1. Ca4Hf4O11 (space group Pm), mobile holes (h⁺): HSE06+SOC highest power factor over relaxation time (300 K) 3.5 ×10¹⁰ W/(m K² s), highest power factor over relaxation time (600 K) 9.9 ×10¹⁰ W/(m K² s), highest power factor over relaxation time (900 K) 18 ×10¹⁰ W/(m K² s)
2. MgAlBO4 (space group Pnma), electrons: r2SCAN+SOC highest power factor over relaxation time (300 K) 2.8 ×10¹⁰ W/(m K² s), highest power factor over relaxation time (600 K) 7.9 ×10¹⁰ W/(m K² s), highest power factor over relaxation time (900 K) 14 ×10¹⁰ W/(m K² s)